Within HSE06@PBE, ZrGeO4 (space group #65) (P = 4.5 GPa) is found to have a computed E_g of 3.33 eV.
Li2TaPO6 (space group #148) was studied in PBE, where its elastic constant C13 equals 137.0 GPa, its elastic constant C33 equals 313.7 GPa, its elastic constant C44 equals 149.9 GPa, its ν_VRH equals 0.222, its longitudinal wave speed c_L in a polycrystal equals 7.725 km s⁻¹ and its S-wave velocity of the polycrystalline material equals 4.618 km s⁻¹.
alpha-PbF2 was studied in PBEsol, where its static dielectric constant ε_0 equals 37.7. In the lab, PbF2 (phase not stated) shows a static permittivity of 26.3 (298 K).
PbVS3 (space group #194) was studied in PBE, where its volume equals 20.6 Å³ per atom.
Within PBEsol, ZnRuP2 (space group #160) is found to have a formation enthalpy of -0.01 eV per atom.
Pb3SnTi2O9 (space group #123) was studied in PBE, where its volume equals 13.0 Å³ per atom.
Within r2SCAN, CaIn (space group Pm-3m) (+1% uniaxial strain along [111]) is found to have a volume of 28.7 Å³ per atom.
Within PBEsol, InAl5N6 (space group #156) (P = 10 GPa) is found to have a min. optical phonon freq. at Γ (imag. as negative) of 72.72 cm⁻¹, an orientationally averaged electronic relative permittivity ε_r,∞ of 4.997 and a directionally averaged long-wavelength refractive index of 2.235.